compound	space group	theory	work function [eV]
Ruddlesden-Popper Sr3Mo2O7 (001)	-	r2SCAN	1.58
orthorhombic YPtSn (112)	Pnma	r2SCAN	3.95